rev-vdW-DF2 gives the elementary step RhH(PF$_{3}$)$_{3}$* → Rh(PF$_{3}$)$_{3}$* + H* on the Si-terminated (011) surface of MnP-type RhSi (axes b < a < c) a d$_{TS}$(Rh-H), breaking bond of 2.17 Å, a magnitude of the imaginary vibrational wavenumber at the saddle point, slab kept rigid of 454 cm⁻¹, a q$_{Bader}$(ads) at the TS of -0.30 e and a ZPE difference between transition state and initial state of -0.04 eV.